DFT results

## GaAlO3 (Cm), -1% biaxial strain in the (010) plane
DFT-PBE results
longest distance from O to its first shell of neighbours: 2.108 Å
strain normal to the (010) plane: 0.542 %

## vaterite CaCO3 (Ama2 model), at 10 GPa
DFT-PBE results
longest distance from O to its first shell of neighbours: 1.293 Å
change in volume: -14.64 %